Within HSE06, Ta2Mo3C2N3 (P3m1, No. 156) (remark: doubtful: it includes the strain energy of another functional's geometry) is found to have an energy of formation of -0.6 eV/atom.
MgBePH (P3m1, No. 156) was studied in PET-OMAD-S (machine-learned potential) (remark: without LO-TO splitting), where its top optical phonon equals 1507 cm-1.
Within r²SCAN, Pd5Ni (P4/mmm) is found to have a transverse speed of sound in a polycrystal of 2.111 km/s and an elastic Debye temperature of 292.2 K.
ZrTiN2 (P4/mmm) was studied in PBEsol, where its phonon-limited resistivity at 300 K equals 19 μΩ cm.
Hf4Si3Ge (Pm, No. 6) (at the lattice parameters of Pt4Si3Ge) was studied in r²SCAN (remark: without LO-TO splitting), where its top optical phonon equals 513 cm-1.
Zr2GaN (P6_3/mmc, No. 194) was studied in PET-OMAD-S (machine-learned potential), where its energy of formation equals -1.3 eV/atom.
Ta2MoO8 (Cmm2, No. 35) (at the lattice parameters of V2MoO8) was studied in r²SCAN, where its mean distance to the nearest neighbour equals 1.803 Å and its mean distance from the Ta site to its 5 nearest neighbours equals 1.912 Å.
Within TM, Au2CdZn3AlGaS8 (P1) is found to have a mean electron mass of 0.17 m_e.
Within HSE06, ScTeSe (Cm, No. 8) is found to have a density of states within about 0.2 eV of the Fermi level of 0.236 states/eV per atom.
YbNi2Si2 (I4/mmm) was studied in r²SCAN (remark: doubtful: two programs disagree under PBEsol), where its lattice constant a equals 3.917 Å, its lattice constant c equals 9.557 Å and its shortest distance from Yb to its first shell of neighbours equals 3.027 Å.
Within HISS, LaLuV2O8 (I-4m2, No. 119) (at the lattice parameters of LuInV2O8) is found to have a calculated smallest direct gap of 5.587 eV.
Ba2LaAu (P4/mmm, No. 123) was studied in PET-MAD-S 1.6 (machine-learned potential), where its bulk modulus equals 21 GPa.